Simulation summary

At the RPBE ΔSCF on r²SCAN+rVV10 geometries level, a surface Ru atom (bonded to 6 Al and 4 Ru, and to 2 C of the adsorbate; 0.2 Å above the adsorbate-free surface's top heavy atom; one of 2 alike) beside intact adsorbed (benzene)(1,3-cyclohexadiene)ruthenium on pristine RuAl(110) (at a coverage of 1.00/nm²) (remark: its lab check passed, but had no case like this; partly dissociated, with a bond stretched by over 18%; at best metastable, as a reacted form is lower) shows a Ru 3d5/2 binding energy shift relative to the substrate peak of 0.46 eV.